DFT results

Within a fit to the RPA's screening (on r2SCAN's bands), BaCu2GeSe4 (No. 152) is found to have a screening parameter μ of 1.20 Å⁻¹. Within a fit to the RPA's screening (on r2SCAN's bands), ABW-type RbAlSiO4 is found to have a screening parameter μ of 1.36 Å⁻¹. YMoN3 (C2/c) was studied in a fit to the RPA's screening (on r2SCAN's bands), where its screening parameter μ equals 1.35 Å⁻¹. Within a fit to the RPA's screening (on r2SCAN's bands), orthorhombic perovskite BaTiO3 is found to have a screening parameter μ of 1.44 Å⁻¹. rock salt KBr (No. 225) was studied in a fit to the RPA's screening (on r2SCAN's bands), where its screening parameter μ equals 1.20 Å⁻¹. RaGe7N10 (Pc) was studied in a fit to the RPA's screening (on r2SCAN's bands), where its screening parameter μ equals 1.34 Å⁻¹. Li2CdSnS4 (Pmn21) was studied in a fit to the RPA's screening (on r2SCAN's bands), where its screening parameter μ equals 1.20 Å⁻¹. Within a fit to the RPA's screening (on r2SCAN's bands), SrAgP (No. 194) is found to have a screening parameter μ of 1.26 Å⁻¹. chalcopyrite ZnSnAs2 was studied in a fit to the RPA's screening (on r2SCAN's bands), where its screening parameter μ equals 1.18 Å⁻¹. SbSiTe3 (No. 148) was studied in a fit to the RPA's screening (on r2SCAN's bands), where its screening parameter μ equals 1.13 Å⁻¹. MgSiSbP (No. 24) was studied in a fit to the RPA's screening (on r2SCAN's bands), where its screening parameter μ equals 1.16 Å⁻¹. Ag2InGaTe2Se2 (No. 5) was studied in a fit to the RPA's screening (on r2SCAN's bands), where its screening parameter μ equals 1.17 Å⁻¹. chalcopyrite LiInTe2 (I-42d) was studied in a fit to the RPA's screening (on r2SCAN's bands), where its screening parameter μ equals 1.10 Å⁻¹. Within a fit to the RPA's screening (on r2SCAN's bands), BN (No. 42) is found to have a screening parameter μ of 1.42 Å⁻¹. Within a fit to the RPA's screening (on r2SCAN's bands), Mg3Hg2Se5 (No. 119) is found to have a screening parameter μ of 1.14 Å⁻¹. chalcopyrite CdSiAs2 (I-42d) was studied in a fit to the RPA's screening (on r2SCAN's bands), where its screening parameter μ equals 1.20 Å⁻¹.